Crystal & Case & Method & Remark & Result \\
\hline
clean Ru(0001) & reaction BuCHCH2 → C6H11* + H* (by C-H scission; BuCHCH2 = 1-hexene), 1.01 nm² surface unit cell & optB88-vdW//r²SCAN+rVV10 & not checked against measurements & reaction energy before product desorption, relative to the separated reactants -1.92 eV \\
a-SiO$_{2}$ with a surface OH coverage of 4.1 per nm² & reaction O-H* + Ru(tmm)(CO)3 → O-Ru(CO)3(tmm·H)* (Ru(tmm)(CO)3 = tricarbonyl(trimethylenemethane)ruthenium) at a full inhibitor layer of 2,2,6,6-tetramethyl-3,5-heptanedione (enol) (bound by Hthd + OH* → C11H19O2* + H2O; 1.4 per nm²), 1.45 nm² surface unit cell & optB88-vdW//r²SCAN+rVV10 & not checked against measurements; one patch of a glass that a learned potential made; the reference layer relaxed to a lower form; the slab has a lower form & reaction energy before product desorption, relative to the separated reactants 0.32 eV \\
surface reaction cyclo[C(CHCH)CCHCHCHCH](ads) → cyclo[C(CHCH)CCCHCHCH](ads) + H(ads) on Mo(321) & - & rev-vdW-DF2 & not checked against measurements & ΔE$_{rxn}$ (species adsorbed separately) -0.97 eV \\
the reaction MoO2(NH2)Cl2* → MoO2(HCl)(NH)Cl* on Mo/N-terminated β-Mo2N(001) & - & rev-vdW-DF2 & this method puts whole depositions too far uphill & ΔE$_{rxn}$ (species adsorbed separately) 1.35 eV \\